Simulation summary

At the RPBE//rev-vdW-DF2 level, the reaction SiH4* + Br* → SiH3* + HBr* on Mo(110) precovered with 6.2 Br per nm² (1.12 nm² cell) (remark: an adsorbed state may be short-lived; the barrier may be too high, as the path starts above the reactants' lowest state; only an estimate, as no saddle converged; further bonds break past the saddle) shows a reverse barrier referenced to the products adsorbed separately of 0.89 eV.